When Ni₃O₈V₂ [Cmce, no. 64] is calculated with r2SCAN0, the G (polycrystalline average) is 76.7 GPa, the Young's modulus of a randomly oriented polycrystal is 197 GPa, the orientation-averaged Poisson's ratio is 0.283, the single-crystal elastic constant C11 is 241 GPa, the single-crystal elastic constant C12 is 99.1 GPa and the single-crystal elastic constant C13 is 96.6 GPa.